Relaxed structures from a DFT study of the reaction Si-H* + LaCp3 → Si-La(C5H5)2* + CpH (ligand exchange on a hydrogen-ended surface) on Si(100)-(2×1), with one H on each dimer atom

They can include metastable forms, forms that only their symmetry keeps from distorting, and reference structures, such as a clean host or a free molecule. Many lattices were held, and may come from another functional. Learned potentials proposed many of the starting structures, and made any amorphous part.

A slab (10 C, 33 H, 1 La and 56 Si atoms), relaxed in r2SCAN+rVV10 with the first 32 atoms held:
100
Lattice="10.8715 0 0 0 10.8715 0 0 0 27.5" pbc="T T F"
H 0.806 0.806 6.006
H 6.239 0.804 6
H 1.912 1.912 6.006
H 7.35 1.914 6
H 3.524 3.524 6.006
H 8.957 3.522 6
H 4.63 4.63 6.006
H 10.068 4.632 6
H 0.804 6.239 6
H 6.242 6.242 6.006
H 7.348 7.348 6.006
H 1.914 7.35 6
H 3.522 8.957 6
H 8.959 8.959 6.006
H 4.632 10.068 6
H 10.066 10.066 6.006
Si 0 0 6.928
Si 5.436 0 6.928
Si 2.718 2.718 6.928
Si 8.154 2.718 6.928
Si 0 5.436 6.928
Si 5.436 5.436 6.928
Si 2.718 8.154 6.928
Si 8.154 8.154 6.928
Si 4.077 1.359 8.287
Si 9.513 1.359 8.287
Si 1.359 4.077 8.287
Si 6.795 4.077 8.287
Si 4.077 6.795 8.287
Si 9.513 6.795 8.287
Si 1.359 9.513 8.287
Si 6.795 9.513 8.287
Si 8.133 0.027 9.643
Si 5.466 2.692 9.642
Si 10.847 2.737 9.641
Si 8.177 5.407 9.646
Si 2.693 5.462 9.636
Si 0.018 8.139 9.645
Si 5.411 8.176 9.637
Si 2.744 10.847 9.645
Si 1.35 1.351 10.915
Si 4.082 4.084 10.901
Si 6.793 6.798 10.908
Si 9.513 9.525 10.926
Si 6.805 1.362 11.089
Si 9.503 4.055 11.087
Si 1.356 6.797 11.072
Si 4.088 9.513 11.083
Si 2.718 2.722 12.198
Si 5.436 5.438 12.223
Si 8.134 8.172 12.218
Si -0.001 0.007 12.26
Si 8.162 2.697 12.523
Si 10.853 5.438 12.458
Si 2.718 8.153 12.469
Si 5.462 10.863 12.485
Si 4.012 1.447 13.675
Si 1.439 4.019 13.682
Si 6.711 4.159 13.726
Si 4.15 6.724 13.707
Si 9.418 6.878 13.677
Si 1.278 9.562 13.723
Si 9.539 1.196 13.797
Si 6.914 9.459 13.753
Si 2.249 0.489 14.892
Si 0.544 2.192 14.861
Si 4.898 3.234 14.919
Si 3.211 4.94 14.921
Si 7.636 5.972 14.918
Si 5.931 7.667 14.923
Si 10.326 8.656 14.908
Si 8.592 10.343 15.175
H 10.763 8.115 16.228
H 2.669 0.185 16.291
H 0.294 2.619 16.309
H 5.218 2.85 16.322
H 7.715 3.148 16.255
H 2.817 5.305 16.315
H 8.027 5.635 16.317
H 5.55 8.019 16.325
C 7.941 2.87 17.276
H 1.468 9.362 17.432
La 9.863 0.883 17.609
H 6.494 1.223 17.666
H 9.577 4.281 17.821
C 7.297 1.857 18.019
C 8.926 3.461 18.098
C 0.943 9.823 18.257
H 10.066 8.472 18.543
H 2.226 0.708 18.745
C 10.62 9.352 18.846
C 1.341 0.118 18.95
C 7.894 1.812 19.3
C 8.902 2.805 19.348
C 10.279 10.228 19.902
C 0.395 0.367 19.968
H 7.611 1.155 20.112
H 9.522 3.042 20.203
H 9.427 10.128 20.562
H 0.428 1.177 20.684

A slab (10 C, 33 H, 1 La and 56 Si atoms), relaxed in r2SCAN+rVV10 with the first 32 atoms held:
100
Lattice="10.8715 0 0 0 10.8715 0 0 0 27.5" pbc="T T F"
H 0.806 0.806 6.006
H 6.239 0.804 6
H 1.912 1.912 6.006
H 7.35 1.914 6
H 3.524 3.524 6.006
H 8.957 3.522 6
H 4.63 4.63 6.006
H 10.068 4.632 6
H 0.804 6.239 6
H 6.242 6.242 6.006
H 7.348 7.348 6.006
H 1.914 7.35 6
H 3.522 8.957 6
H 8.959 8.959 6.006
H 4.632 10.068 6
H 10.066 10.066 6.006
Si 0 0 6.928
Si 5.436 0 6.928
Si 2.718 2.718 6.928
Si 8.154 2.718 6.928
Si 0 5.436 6.928
Si 5.436 5.436 6.928
Si 2.718 8.154 6.928
Si 8.154 8.154 6.928
Si 4.077 1.359 8.287
Si 9.513 1.359 8.287
Si 1.359 4.077 8.287
Si 6.795 4.077 8.287
Si 4.077 6.795 8.287
Si 9.513 6.795 8.287
Si 1.359 9.513 8.287
Si 6.795 9.513 8.287
Si 8.132 0.022 9.643
Si 5.465 2.688 9.636
Si 10.849 2.742 9.644
Si 8.178 5.412 9.646
Si 2.691 5.463 9.638
Si 0.018 8.134 9.64
Si 5.414 8.176 9.645
Si 2.745 10.847 9.644
Si 1.357 1.353 10.913
Si 4.078 4.074 10.892
Si 6.802 6.8 10.92
Si 9.51 9.511 10.92
Si 6.798 1.357 11.082
Si 9.511 4.073 11.089
Si 1.352 6.8 11.075
Si 4.083 9.514 11.089
Si 10.859 0.005 12.233
Si 2.723 2.723 12.207
Si 5.435 5.425 12.205
Si 8.145 8.173 12.25
Si 8.165 2.699 12.49
Si 10.868 5.447 12.481
Si 2.707 8.156 12.477
Si 5.457 10.862 12.493
Si 9.561 1.232 13.747
Si 4.009 1.443 13.694
Si 1.442 4.007 13.695
Si 6.713 4.143 13.7
Si 4.148 6.708 13.684
Si 9.428 6.879 13.736
Si 1.272 9.596 13.725
Si 6.92 9.474 13.773
Si 2.215 0.527 14.904
Si 0.491 2.225 14.895
Si 4.926 3.226 14.926
Si 3.227 4.93 14.922
Si 7.622 5.939 14.915
Si 5.922 7.653 14.894
Si 10.281 8.746 14.907
Si 8.574 10.474 15.172
H 2.639 0.137 16.284
H 0.124 2.65 16.28
H 5.304 2.843 16.321
H 2.848 5.314 16.316
H 7.992 5.537 16.309
H 5.464 7.967 16.277
H 10.701 8.336 16.332
H 1.163 1.114 17.571
H 7.229 7.211 17.615
H 6.017 9.606 17.745
La 9.395 9.821 18.15
C 7.337 7.938 18.407
C 0.663 0.767 18.462
C 6.695 9.193 18.48
H 9.911 2.268 18.728
H 1.864 9.852 19.03
C 10.418 1.376 19.077
C 1.03 10.514 19.233
C 8.133 7.784 19.568
C 7.099 9.819 19.683
H 8.733 6.917 19.816
H 6.768 10.788 20.036
C 10.101 0.634 20.238
C 0.145 10.431 20.333
C 7.976 8.941 20.362
H 9.307 0.855 20.938
H 0.175 9.689 21.12
H 8.438 9.123 21.322
